We ran detailed balance with unit sticking on r2SCAN+rVV10//rev-vdW-DF2 on BH2N(CH3)2 adsorbed on Mo(111) (remark: the same calculation in rev-vdW-DF2 missed its lab check on binding energies) and found that its log10 of the desorption rate constant in s⁻¹ (200 °C) is -6.1, its log10 of the desorption rate constant in s⁻¹ (300 °C) is -1.9 and its log10 of the desorption rate constant in s⁻¹ (400 °C) is 0.9.

When anatase TiO2 with 1 Mg for Ti and 2 F for O in 8 formula units (lowest arrangement found, stress-free, space group Cm, the ideal anatase cell's axes a ≤ b, single domain at 0 K and fixed strain) is calculated with DFT (LDA) (remark: the same calculation in r2SCAN+rVV10 missed its lab check), the mean static permittivity is 35.7, the static permittivity along a is 48.5, the static permittivity along b is 38.2 and the static permittivity along c is 20.4.

When adsorbed cyclo-C(CHCH3)CHCHCHCH on the (10-11) surface of ruthenium is calculated with detailed balance with unit sticking on RPBE//rev-vdW-DF2 (remark: the same calculation in rev-vdW-DF2 missed its lab check on binding energies), the log10 of the desorption rate constant in s⁻¹ (200 °C) is -1.5, the log10 of the desorption rate constant in s⁻¹ (300 °C) is 2.1 and the log10 of the desorption rate constant in s⁻¹ (400 °C) is 4.6.

When a shorted capacitor of monoclinic (P21/c) Hf0.5Zr0.5O2 (001) between Si-ended CoSi2(001) electrodes (8 cation planes thick, ordered alloy, clamped to the polar phase's lattice, twofold axis a along the polar phase's long axis, fluorite-type CoSi2 strained to fit the film, abrupt single-domain model) is calculated with LDA on r2SCAN+rVV10 geometries (remark: the same calculation in HSE06 missed its lab check; the electrode is strained by up to 5.1%), the electron barrier (mean of both interfaces) is 0.49 eV and the hole barrier (mean of both interfaces) is 3.25 eV.

When loss of one H atom from adsorbed CH3CCH to the surface, forming CH2CCH* and H*, on Al-terminated RuAl(100) is calculated with rev-vdW-DF2 (remark: this method missed its lab check; the program warned about an electronic state), the activation barrier from the adsorbed reactant is 1.47 eV.

When the gas-phase dissociative electron attachment e⁻ + Lu(OH)3 → Lu(OH)2⁻ + OH is calculated with B2GP-PLYP-D3(BJ)//ωB97X-D3(BJ) (remark: not checked against measurements), the thermochemical threshold energy at 0 K is 4.25 eV.

When tetrakis(tert-butoxo)hafnium adsorbed on a full inhibitor layer of trimethoxy(propyl)silane (bound by Si(nPr)(OMe)3 + H* → SiC5H13O2* + CH4O; 2.8 per nm²), less one molecule per cell, on amorphous SiO2 surface with an OH density of 4.1 nm⁻² (1.45 nm² surface unit cell, gas-phase pressure of 10 Pa) is calculated with transition-state theory on optB88-vdW//r2SCAN+rVV10 (remark: not checked against measurements; crowded by its periodic images; one patch of a glass that a learned potential made; the slab has a lower form; with estimated vibrations), the log10 of the equilibrium fractional coverage by the intact molecule, ignoring reactions (250 °C) is -4.3.

When a two-atom system of uncharged Na and Cs in free space (pair energy minus the sum of the isolated-atom energies, lowest state found) is calculated with scalar-relativistic Hartree-Fock (remark: not checked against measurements), the interaction energy (1.2 Å apart) is 55.18 eV, the interaction energy (1.3 Å apart) is 40.44 eV, the interaction energy (1.4 Å apart) is 30.01 eV, the interaction energy (1.5 Å apart) is 22.35 eV, the interaction energy (1.6 Å apart) is 16.65 eV and the interaction energy (1.8 Å apart) is 9.308 eV.

When the vapor-phase elimination of atomic Cl from WCl3(NH2) to give WCl2(NH2) is calculated with r2SCAN-D4//ωB97X-D3(BJ) (remark: not checked against measurements), the bond dissociation energy at 0 K is 3.89 eV.

We ran r2SCAN+rVV10//rev-vdW-DF2 on the reaction NCHO* + O* → NCO* + OH* on Cu(111) (remark: the same calculation in rev-vdW-DF2 missed its lab check) and found that its activation barrier from the separately adsorbed reactants is 1.37 eV.

When gaseous SiH3(NsBu2) (name: (di-sec-butylamino)silane (DSBAS)) is calculated with ωB97M-V//ωB97X-D3(BJ), the N 2p share of the orbital emptied by vertical ionization is 68 %, the C 2p share of the orbital emptied by vertical ionization is 16 %, the H 1s share of the orbital emptied by vertical ionization is 10 % and the root-mean-square radius of the orbital emptied by vertical ionization is 1.7 Å.

We ran harmonic transition-state theory on optB88-vdW//rev-vdW-DF2 on the reaction Ru(CH3NC(CH3)NCH2)* → Ru* + CH3NC(CH3)NCH2* on Ru/Si-terminated CsCl-type RuSi(110) (remark: the same calculation in rev-vdW-DF2 missed its lab check on barriers; the saddle is mainly another motion than the bond's breaking) and found that its log10 of the forward rate constant in s⁻¹ (200 °C) is -0.5, its log10 of the forward rate constant in s⁻¹ (300 °C) is 2.1, its log10 of the forward rate constant in s⁻¹ (400 °C) is 3.9 and its log10 of the backward rate constant in s⁻¹ (300 °C, per site at unit coverages) is 5.9.

We ran DD-r2SCAN on the vacancy-aluminum pair (V_O–Al_Sn) in rutile tin dioxide (ground-state structure at each charge state q) (remark: not checked against measurements) and found that its lowest principal value of the elastic dipole (positive if it expands the crystal) (charge +1, Fermi level at the valence band top) is -21.2 eV, its middle principal value of the elastic dipole (positive if it expands the crystal) (charge +1, Fermi level at the valence band top) is -9.2 eV and its highest principal value of the elastic dipole (positive if it expands the crystal) (charge +1, Fermi level at the valence band top) is 3.6 eV.

When the band of the N-H stretch of weakly hydrogen-bonded NH bonded to two Si (3 modes per cell) at the reacting site before the step N-H* + Hf(OMe)4 → N-Hf(OMe)3* + MeOH on β-Si3N4(0001) surface terminated with 6.0 NH2 and 6.0 NH per nm² (1.5 nm² per periodic cell) is calculated with rev-vdW-DF2, the mean length of the stretching bonds is 1.032 Å.

When A15 Mo3Sn (Pm-3n) (r2SCAN structure) is calculated with PBEsol + Boltzmann transport with a constant relaxation time (remark: the same calculation in r2SCAN missed its lab check on Hall coefficients for a constant mean free path; the mean Hall coefficient's sign depends on the scattering that is assumed), the ordinary weak-field Hall coefficient at 295 K (negative if electron-like) is 0.636 ×10⁻¹⁰ m³/C.

When an O atom (bonded to 2 In and 1 Ga; 3.54 Å from the defect) at an O vacancy holding two H (charge 0; as one H on metal and a hydroxyl; the missing O was bonded to 3 In; nearest metals In at 2.0 Å, In at 2.1 Å, In at 2.3 Å, Zn at 3.0 Å and Zn at 3.2 Å) in amorphous InGaZnO4 is calculated with DFT (r2SCAN) (remark: such values missed their lab check; a learned potential made the glass; it may ionize in a larger cell; includes a lasting rearrangement of the glass), the quadrupole coupling C_Q of ¹⁷O is 4.96 MHz and the field-gradient asymmetry η is 0.34.

When the gas-phase reaction Bi(vinyl)3 → BiH(vinyl)2 + C2H2 is calculated with transition-state theory on ωB97M(2)//PBE0-D3(BJ) (remark: not checked against measurements; a lower saddle may have been missed), the log10 of the high-pressure rate constant in s⁻¹ (200 °C) is -17.5, the log10 of the high-pressure rate constant in s⁻¹ (300 °C) is -11.8 and the log10 of the high-pressure rate constant in s⁻¹ (400 °C) is -7.9.

We ran harmonic transition-state theory on optB88-vdW//rev-vdW-DF2 on loss of one H atom from adsorbed CH3CHCHC to the surface, forming CH2CHCHC* and H*, on Si-terminated NbSi2(10-12) (remark: the same calculation in rev-vdW-DF2 missed its lab check on barriers) and found that its log10 of the forward rate constant in s⁻¹ (200 °C) is 1.0, its log10 of the forward rate constant in s⁻¹ (300 °C) is 3.2, its log10 of the forward rate constant in s⁻¹ (400 °C) is 4.7 and its log10 of the backward rate constant in s⁻¹ (300 °C, per site at unit coverages) is 4.5.

We ran DFT (r2SCAN) on germanium (#227) (compression ∥ [110], all other σ_ij = 0) (remark: not checked against measurements) and found that its ideal compressive strength (first peak of the true stress) is 23.0 GPa, its engineering compressive strain at the peak stress is 15 % and its ratio of the ideal strength to the Young's modulus is 0.170.

We ran HSE06 on r2SCAN+rVV10 geometries on NaCl-type AlN with zinc substituting for 2.08% of the cations and oxygen for 2.08% of the anions (relaxed lattice parameters and positions (zero stress), one Al47ZnN47O SQS, no configurational averaging) (remark: the same calculation in r2SCAN+rVV10 missed its lab check) and found that its energy relative to the wurtzite phase is 301.4 meV per formula unit.

When In2RuLi (#225) is calculated with PBEsol + Boltzmann transport with electron-phonon scattering (remark: the same calculation in r2SCAN missed its lab check), the phonon-limited resistivity at 295 K is 10.2 μΩ cm and the electron mean free path at 295 K, as ρλ over the phonon-limited resistivity is 9.65 nm.

When aniline adsorbed on fluorinated bixbyite Y2O3(111), with 3.1 bridging F per nm² (coverage 0.52 per nm², intact) is calculated with r2SCAN+rVV10 (remark: not checked against measurements), the adsorption energy (negative if bound) is -1.78 eV.

When a ruthenium atom occupying an yttrium lattice site in Al3YN4 (#8) (ordered alloy, under the most favorable growth conditions for the defect, Δμ_Ru = 0 eV and Δμ_Y = -2.89 eV relative to the elemental phases) is calculated with r2SCAN with HSE06 band edges (remark: the host itself is unstable; the chemical potentials are unsure; the defect may not keep this charge in a larger cell; an unsure finite-size correction; not checked against measurements), the formation energy with Fermi level at valence band top (charge +4) is -1.93 eV.

When N on O's site in amorphous In-Ga-Zn oxide (In:Ga:Zn = 3:2:1) (at an O site originally bonded to Ga at 1.89 Å, Zn at 1.94 Å, In at 2.18 Å, In at 2.49 Å, Fermi level at the conduction band minimum, against ½N2 and ½O2) is calculated with DD-PBE0 (remark: a learned potential made the glass; not checked against measurements, and a related check on crystals missed; a single hole may be bound too weakly; one site in one model), the formation energy (charge 0) is 4.79 eV.